Task: estimate the r2SCAN ΔSCF on r2SCAN+rVV10 geometries result for a C atom (in a molecule with no bond to the surface; bonded to 3 H and C; one of 3 alike) of intact adsorbed tBuNHNH2 on α-cristobalite SiO2(101) with 4.9 single silanols per nm² (coverage 0.61 per nm²) (remark: not checked against measurements).
Answer: core-level C 1s binding-energy shift (relative to C bonded to 3 H and C in gaseous tBuNHNH2, a mean over 3 such atoms) 0.64 eV, initial-state part of the C 1s shift (relative to C bonded to 3 H and C in gaseous tBuNHNH2, a mean over 3 such atoms) 1.11 eV and final-state (screening) part of the C 1s shift (relative to C bonded to 3 H and C in gaseous tBuNHNH2, a mean over 3 such atoms) -0.47 eV

Task: estimate the PBEsol ΔSCF on r2SCAN+rVV10 geometries result for a C atom (bonded to H and 2 C, and to Si of the surface) of intact adsorbed acetylacetone (enol) on bare 4H-SiC(11-20) (coverage 0.93 per nm²) (remark: not checked against measurements; at best metastable, as a reacted form is lower).
Answer: C 1s CLS vs. gaseous acetylacetone (C site bonded to H and 2 C) -1.03 eV

Task: estimate the HSE06 ΔSCF on r2SCAN+rVV10 geometries result for a C atom (in C9H21O3Ti; bonded to H, O and 2 C; one of 3 alike) of the adsorbed product of the step O-H* + Ti(OiPr)4 → O-Ti(OiPr)3* + iPrOH on chlorinated α-Al2O3(0001) surface holding 5.1 bridging OH and 5.1 terminal Cl per nm² (surface coverage 0.73 nm⁻²) (remark: not checked against measurements; the product may have lower forms).
Answer: core-level C 1s binding-energy shift (relative to C bonded to H, O and 2 C in gaseous Ti(OiPr)4) 1.38 eV

Q: What does PBEsol ΔSCF on r2SCAN+rVV10 geometries give for a C atom (in C3H7O; bonded to 3 H and C; one of 2 alike) of reacted acetone (turned into C3H7O (with H from the slab, on Si)) on Si(111), with one H on each top Si atom (coverage 0.87 per nm²) (remark: not checked against measurements; other products may be lower)?
A: The C 1s core-level shift (CLS) relative to C bonded to 3 H and C in gas-phase acetone is -1.68 eV.